{"compound": "HfSn4Se10", "space_group": "No. 164", "method": "r2SCAN0", "calculated energy band gap [eV]": 2.07}
{"compound": "Mg2ZnN2", "space_group": "No. 139", "system": "uniaxial strain ∥ [100]: +1%", "method": "TM", "strain energy [meV atom⁻¹]": 0.810, "σ_uniaxial (tensile > 0) [GPa]": 2.319}
{"compound": "ordered WSe0.25Te1.75", "space_group": "No. 8", "system": "uniaxial strain ∥ [001]: +0.8%", "method": "rVV10", "remark": "without LO-TO splitting", "highest Γ-point phonon frequency [cm^-1]": 245}
{"compound": "SrHOBr", "space_group": "No. 186", "method": "r²SCAN", "remark": "without LO-TO splitting", "highest Γ-point phonon frequency [cm^-1]": 3747}